First-principles data

Formula	Space group	System	Functional	Remark	Result
2H-aluminium nitride	-	Hf-on-Al substitution ($\mathrm{Hf_{Al}}$), charge -1, spin 1, about Cs symmetry, nucleus: Al with 4 N at 1.81 to 1.90 Å, 3.24 Å from the atom with the most spin, mean of 2 alike	HSE06	the ground state is unsure	net spin on the atom (in its Voronoi cell) 0.020 electrons; net s spin on the atom (in its PAW sphere) 0.008 electrons; net p spin on the atom (in its PAW sphere) 0.008 electrons; net d spin on the atom (in its PAW sphere) 0.002 electrons
ordered Hf$_{0.5}$Zr$_{0.5}$O$_{2}$	Pc, no. 7	Sr–Ta defect pair ($\mathrm{Sr_{Hf}}$–$\mathrm{Ta_{Hf}}$), polar orthorhombic phase, Hf and Zr in alternate (001) planes, charge -2, spin 1/2, about C1 symmetry, nucleus: Zr with 7 O at 2.07 to 2.23 Å, 3.44 Å from the atom with the most spin	r2SCAN on HSE06 geometries	-	net spin on the atom (in its Voronoi cell) 0.018 electrons
ferroelectric orthorhombic hafnium(IV) oxide	-	C–C defect pair ($\mathrm{C_{O}}$–$\mathrm{C_{O}}$), charge -1, spin 1/2, on the O site with 4 Hf at a mean 2.18 Å and the O site with 4 Hf at a mean 2.18 Å, about C1 symmetry, nucleus: Hf with 6 O at 2.03 to 2.86 Å and 2 C at 2.16 to 2.19 Å, 2.19 Å from the atom with the most spin	DD-PBE0 on HSE06 geometries	the electron may be partly the host's own	net spin on the atom (in its Voronoi cell) 0.007 electrons
4H-SiC	P63mc	C on Si's site next to F on C's site, 4H polytype, charge +2, spin 1/2, on the hexagonal site of Si and the quasi-cubic site of C, about Cs symmetry, nucleus: Si with 4 C at 1.88 to 1.93 Å, 3.03 Å from the atom with the most spin, mean of 2 alike	HSE06	-	net spin on the atom (in its Voronoi cell) 0.017 electrons; net s spin on the atom (in its PAW sphere) 0.003 electrons; net p spin on the atom (in its PAW sphere) 0.004 electrons; net d spin on the atom (in its PAW sphere) 0.002 electrons